Calculated properties

[rSCAN] ordered Ba0.25Sr0.5Ca0.25Te [No. 10]: calculated band gap = 1.98 eV
[HSE06] SnHgCuNaSe4 [No. 82]: calculated band gap = 0.99 eV
[rev-vdW-DF2] intermetallic V4Pd [No. 69]: calculated band gap = 0.00 eV
[HSE06] La2InSi (lanthanum indium silicide) [No. 225], same cell size and shape as La2InGa: calculated band gap = 0.00 eV
[HSE06] Sc2Ba2Si2O [No. 139]: calculated band gap = 0.00 eV
[HISS] SrMn2Sb2 (strontium manganese antimonide) [No. 164] (remark: not the ground state; doubtful: it relaxed to a cell whose proportions differ from the given one's by over 8%): calculated band gap = 0.41 eV
[SCAN0] greenockite (CdS): calculated band gap = 3.02 eV [experiment: band gap 2.4 eV (bulk)]
[HSE06] intermetallic Rh5Zn [No. 123], (001) in-plane biaxial strain of +1.6%: calculated band gap = 0.00 eV
[r2SCAN+rVV10] Hg2Zn3BeS5Se [No. 8]: calculated band gap = 1.12 eV
[LDA (VWN)] NaTbO2 [I41/amd], -0.5% biaxial strain in the (001) plane: calculated band gap = 0.00 eV
[optPBE-vdW] Co2NiIn2 [R3m] (remark: doubtful: it relaxed to a cell whose proportions differ from the given one's by over 8%): calculated band gap = 0.00 eV
[PBEsol] Sr4MgTe5 (strontium magnesium telluride) [No. 139]: calculated band gap = 1.41 eV
[HSE06] Ca2ZrTiO6 [C2/m], on the lattice of Sr2ZrTiO6: calculated band gap = 4.16 eV
[HSE06+D3(BJ)] BiSbTe3 [C2/m]: calculated band gap = 0.75 eV
[HSE06] Cs2AgAuCd2Se4 [C2/m]: calculated band gap = 2.65 eV
[LDA] intermetallic CuPd2In [No. 225], same cell size and shape as HfPd2In: calculated band gap = 0.00 eV
[PBEsol+DMFT] ZrHfNiSi3 (zirconium hafnium nickel silicide) [No. 38]: calculated band gap = 0.00 eV
[r2SCAN] MnGaGe (manganese gallium germanide) [No. 129], (100) in-plane biaxial strain of -1.2%: calculated band gap = 0.00 eV
[HSE06] intermetallic YAu [No. 194]: calculated band gap = 0.00 eV
[vdW-DF3-opt2] zinc-blende HgTe, biaxially strained by +1.5% in the (110) plane, cell otherwise fixed: calculated band gap = 0.00 eV [experiment: unstrained HgTe (zincblende, F-43m): band gap 0.0 eV (298 K, zero-gap, direct)]
[HSE06] NbIrCuAl [F-43m]: calculated band gap = 0.57 eV
[LDA] Y3CuO6 [P-1]: calculated band gap = 0.83 eV
[HSE06] Mn3N [P-6m2]: calculated band gap = 0.00 eV
[PBEsol+DMFT] intermetallic RhPtZnCd [No. 47]: calculated band gap = 0.00 eV